First-principles data

- B1 zirconium nitride, +3% equibiaxial strain in (001), other strain components zero: PET-OMAD-S (machine-learned potential) ΔE vs. the undeformed cell 37.03 meV atom⁻¹, mean in-plane stress (negative in compression) 15.51 GPa
- WSSe in P-6m2, #187, (0001) in-plane biaxial strain of -0.8%: PBE+D3(BJ) ΔE vs. the undeformed cell 2.299 meV atom⁻¹, mean in-plane stress (negative in compression) -2.272 GPa
- ordered NiSi0.25Ge0.75 in Pm, #6, [001]–[010] shear strain: +1.2%: PET-OMat-S (machine-learned potential) ΔE vs. the undeformed cell 0.424 meV atom⁻¹, shear stress τ 0.858 GPa
- NiCoFe6 in Amm2, #38, +1% equibiaxial strain in (001), other strain components zero: DFT-PBEsol (remark: doubtful) ΔE vs. the undeformed cell 2.659 meV atom⁻¹